{"formula": "CaTi₂O₅", "sg": "Cmcm", "xc": "r²SCAN", "ρ [g/cm^3]": 3.56, "cohesive energy [eV/atom]": 6.54}